Calculated properties

Task: estimate the r2SCAN+rVV10 result for a fcc Pd (100)/orthorhombic K<sub>2</sub>Se<sub>3</sub> (110) junction, lattice match 3 (remark: this method failed a lab check: work of separation).
Answer: work of separation per unit area 2.15 J m⁻²

Task: estimate the HSE06 result for orthorhombic indium aluminum nitride InAlN<sub>2</sub> in Pna2<sub>1</sub>, No. 33.
Answer: computed min. direct gap 2.78 eV and computed band gap including spin-orbit coupling 2.77 eV
Experimentally, Al0.5In0.5N (alloy, wurtzite, P63mc) has an optical gap of 2.56 eV (film, sputtered on sapphire, degenerate n-type 10^20-10^21 cm-3, Burstein-Moss shifted).

Task: estimate the r2SCAN+rVV10 result for Rh (111) bonded to lithiophosphate-structured Li<sub>3</sub>PO<sub>4</sub> (110) (remark: this method failed a lab check: a work of adhesion's change between two substrates).
Answer: interface separation energy 0.740 J m⁻², effective work of adhesion min(W<sub>sep</sub>, 2γ_metal) 0.744 J m⁻² and Young's contact angle 136 °

Q: What does r²SCAN give for L10 AgAu in P4/mmm, No. 123?
A: The modulus of elasticity in shear is 27 GPa and the E is 75 GPa.

Q: What does r²SCAN give for orthorhombic erbium aluminum silicide Er<sub>2</sub>AlSi<sub>3</sub> in Pnma, No. 62?
A: The first-step mass gain due to Mg uptake is 3.3 %.

Q: What does r2SCAN+rVV10 give for a monoclinic As<sub>2</sub>Te<sub>3</sub> (100)/PbFCl-type LaSF (001) junction?
A: The work of separation per unit area is 0.325 J m⁻², the shortest interatomic distance across the interface is 3.38 Å and the dipole potential step across the interface is -0.347 eV.

Task: estimate the r2SCAN+rVV10 with HSE06 band edges result for the single-layer MoTe<sub>2</sub>/Ti (0001) interface (remark: this method failed a lab check: a barrier's change between two contacts, against spectra).
Answer: E<sub>c</sub> − E<sub>F</sub> at the interface 0.641 eV and E<sub>F</sub> − E<sub>v</sub> at the interface 0.735 eV

Task: estimate the r2SCAN+rVV10 result for the single-layer ZrS<sub>3</sub>/NiSi<sub>2</sub> (111) interface.
Answer: work of separation without relaxation 0.360 J m⁻², interlayer distance 3.06 Å, work function Φ of the contact 4.65 eV and sheet-induced vacuum level shift 0.115 eV